Task: estimate the hybrid DFT (HSE06) result for Y incorporated on the Ce sublattice in ceria (ceric oxide).
Answer: transition level above valence band (+2/+1) 1.01 eV, transition level below conduction band (+2/+1) 2.50 eV, transition level above valence band (+1/-1) 1.19 eV and transition level below conduction band (+1/-1) 2.32 eV

Task: estimate the hybrid DFT (HSE06) result for Mg incorporated on the Si sublattice neighboring O in an interstitial position in β-trisilicon tetranitride (remark: Mg_Si–O_i(+1) can rearrange into a lower defect; Mg_Si–O_i(0) can rearrange into a lower defect; Mg_Si–O_i can rearrange into a lower defect).
Answer: transition level above valence band (+1/0) 0.30 eV and transition level below conduction band (+1/0) 5.47 eV

Task: estimate the hybrid DFT (HSE06) result for Te vacancy in Mg2TeS (space group P3m1) (remark: further charges may be stable).
Answer: transition level above valence band (+2/+1) 0.89 eV, transition level below conduction band (+2/+1) 1.51 eV, transition level above valence band (+1/0) 0.94 eV and transition level below conduction band (+1/0) 1.46 eV

Task: estimate the hybrid DFT (HSE06) result for Sb on Se's site in Sr2Si2Se5 (space group P21/c) (site 4e at 0.09 0.08 0.94).
Answer: transition level above valence band (+1/0) 1.23 eV, transition level below conduction band (+1/0) 1.62 eV, transition level above valence band (0/-1) 1.24 eV and transition level below conduction band (0/-1) 1.61 eV

Q: What does PBE0 give for Y incorporated on the La sublattice in hexagonal lanthanum sesquioxide (space group P-3m1)?
A: The transition level above valence band (+1/0) is 0.80 eV.

Task: estimate the r2SCAN with HSE06 band edges result for Al on Si's site in Al2SiO5 (space group Pnnm).
Answer: transition level above valence band (0/-1) 2.02 eV and transition level below conduction band (0/-1) 4.80 eV

Q: What does PBE0 give for F incorporated on the O sublattice neighboring N incorporated on the O sublattice in zinc monoxide?
A: The transition level above valence band (+1/0) is 1.33 eV.

Task: estimate the DD-RSH-CAM result for an O vacancy in orthorhombic zirconium phosphate tungstate (site 8d at 0.03 0.17 0.42) (remark: further charges may be stable).
Answer: transition level above valence band (+2/0) 4.92 eV and transition level below conduction band (+2/0) 2.66 eV

Q: What does hybrid DFT (HSE06) give for interstitial O in theta-Al2O3 (space group C2/m) (remark: further charges may be stable)?
A: The transition level above valence band (0/-2) is 3.29 eV and the transition level below conduction band (0/-2) is 3.30 eV.

Task: estimate the r2SCAN+rVV10 with HSE06 band edges result for N incorporated on the O sublattice in Ba<sub>2</sub>OTe (space group P4/nmm).
Answer: transition level above valence band (+2/+1) 0.56 eV, transition level below conduction band (+2/+1) 2.04 eV, transition level above valence band (+1/0) 0.57 eV, transition level below conduction band (+1/0) 2.03 eV, transition level above valence band (0/-1) 1.83 eV and transition level below conduction band (0/-1) 0.77 eV

Q: What does r2SCAN+rVV10 with HSE06 band edges give for Er on Na's site in Cs2NaErCl6 (space group Fm-3m) (remark: 4f levels left out)?
A: The transition level above valence band (+2/+1) is 5.00 eV, the transition level below conduction band (+2/+1) is 1.72 eV, the transition level above valence band (+1/0) is 5.76 eV, the transition level below conduction band (+1/0) is 0.96 eV, the transition level above valence band (0/-1) is 6.26 eV and the transition level below conduction band (0/-1) is 0.46 eV.

Q: What does hybrid DFT (HSE06) give for a Mg antisite on the Bi site in BiMg<sub>2</sub>O<sub>2</sub>(PO<sub>4</sub>) (space group Pnma)?
A: The transition level above valence band (+1/0) is 0.87 eV, the transition level below conduction band (+1/0) is 4.21 eV, the transition level above valence band (0/-1) is 0.91 eV and the transition level below conduction band (0/-1) is 4.17 eV.